With HSE06, we obtain for a native Si interstitial in 4H-CSi (4H polytype, charge +3, spin 1/2, about C3v symmetry, nucleus: C with 5 Si at 1.83 to 2.06 Å, 1.83 Å from the atom with the most spin, mean of 3 alike) (remark: this charge is never the stable one) a principal ¹³C hyperfine coupling constant of smallest magnitude of 11.9 MHz, a principal ¹³C hyperfine coupling constant of intermediate magnitude of 12.1 MHz, a largest-magnitude principal value of the ¹³C hyperfine tensor of 24.3 MHz and a core contribution to A_iso(¹³C) of -3.63 MHz.